We ran scalar-relativistic r²SCAN on the argon–selenium neutral-atom pair in isolation (in the lowest electronic state located) and found that its HOMO level at 3 Å separation is -5.85 eV and its HOMO level at 3.25 Å separation is -5.91 eV.

When an isolated pair of neutral Fe and Rb atoms (lowest electronic state found) is calculated with scalar-relativistic r²SCAN, the HOMO level at 0.6 Å separation is -2.57 eV, the HOMO level at 0.7 Å separation is -2.37 eV, the HOMO level at 0.8 Å separation is -3.39 eV, the HOMO level at 0.9 Å separation is -4.80 eV, the HOMO level at 1 Å separation is -5.33 eV and the HOMO level at 1.1 Å separation is -4.67 eV.

We ran scalar-relativistic r²SCAN on the molybdenum–iodine neutral-atom pair in isolation (in the lowest electronic state located) and found that its HOMO level at 0.8 Å separation is -3.18 eV, its HOMO level at 0.9 Å separation is -4.11 eV, its HOMO level at 1 Å separation is -4.55 eV, its HOMO level at 1.1 Å separation is -4.57 eV, its HOMO level at 1.2 Å separation is -4.29 eV and its HOMO level at 1.3 Å separation is -4.05 eV.

We ran scalar-relativistic r²SCAN on an isolated pair of neutral Zr and Re atoms (lowest electronic state found) and found that its HOMO level at 0.35 Å separation is -4.06 eV, its HOMO level at 0.4 Å separation is -3.25 eV, its HOMO level at 0.45 Å separation is -1.28 eV, its HOMO level at 0.5 Å separation is -1.97 eV, its HOMO level at 0.6 Å separation is -2.13 eV and its HOMO level at 0.7 Å separation is -2.06 eV.

We ran scalar-relativistic r²SCAN on the indium–thallium neutral-atom pair in isolation (in the lowest electronic state located) and found that its HOMO level at 2.6 Å separation is -4.02 eV.

When an isolated pair of neutral Ga and Tc atoms (lowest electronic state found) is calculated with scalar-relativistic r²SCAN, the HOMO level at 0.3 Å separation is -1.36 eV, the HOMO level at 0.35 Å separation is -4.18 eV, the HOMO level at 0.4 Å separation is -4.80 eV, the HOMO level at 0.45 Å separation is -4.15 eV, the HOMO level at 0.5 Å separation is -3.74 eV and the HOMO level at 0.6 Å separation is -4.85 eV.

When the xenon–lanthanum neutral-atom pair in isolation (in the lowest electronic state located) is calculated with scalar-relativistic r²SCAN, the HOMO level at 0.8 Å separation is -4.35 eV, the HOMO level at 0.9 Å separation is -3.52 eV, the HOMO level at 1 Å separation is -3.02 eV, the HOMO level at 1.1 Å separation is -2.57 eV, the HOMO level at 1.2 Å separation is -2.42 eV and the HOMO level at 1.3 Å separation is -2.05 eV.

When the potassium–osmium neutral-atom pair in isolation (in the lowest electronic state located) is calculated with scalar-relativistic r²SCAN, the HOMO level at 1.3 Å separation is -4.57 eV, the HOMO level at 1.4 Å separation is -4.57 eV, the HOMO level at 1.5 Å separation is -4.42 eV, the HOMO level at 1.6 Å separation is -4.05 eV, the HOMO level at 1.8 Å separation is -3.49 eV and the HOMO level at 2 Å separation is -3.99 eV.

When an isolated Xe⁰–Xe⁰ atom pair (in the lowest electronic state located) is calculated with scalar-relativistic r²SCAN, the HOMO level at 1.4 Å separation is -2.45 eV, the HOMO level at 1.5 Å separation is -2.49 eV, the HOMO level at 1.6 Å separation is -2.19 eV, the HOMO level at 1.8 Å separation is -2.52 eV, the HOMO level at 2 Å separation is -2.59 eV and the HOMO level at 2.2 Å separation is -3.59 eV.

We ran scalar-relativistic r²SCAN on the magnesium–tungsten neutral-atom pair in isolation (in the lowest electronic state located) and found that its HOMO level at 0.25 Å separation is -4.80 eV, its HOMO level at 0.3 Å separation is -5.70 eV, its HOMO level at 0.35 Å separation is -5.37 eV, its HOMO level at 0.4 Å separation is -5.02 eV, its HOMO level at 0.45 Å separation is -4.70 eV and its HOMO level at 0.5 Å separation is -3.84 eV.

When an isolated pair of neutral Be and Ni atoms (lowest electronic state found) is calculated with scalar-relativistic r²SCAN, the HOMO level at 0.8 Å separation is -4.09 eV, the HOMO level at 0.9 Å separation is -4.56 eV, the HOMO level at 1 Å separation is -5.05 eV, the HOMO level at 1.1 Å separation is -5.22 eV, the HOMO level at 1.2 Å separation is -4.75 eV and the HOMO level at 1.3 Å separation is -4.39 eV.

When the calcium–zinc neutral-atom pair in isolation (in the lowest electronic state located) is calculated with scalar-relativistic r²SCAN, the HOMO level at 1.1 Å separation is -3.45 eV, the HOMO level at 1.2 Å separation is -3.37 eV, the HOMO level at 1.3 Å separation is -3.28 eV, the HOMO level at 1.4 Å separation is -3.17 eV, the HOMO level at 1.5 Å separation is -3.04 eV and the HOMO level at 1.6 Å separation is -2.91 eV.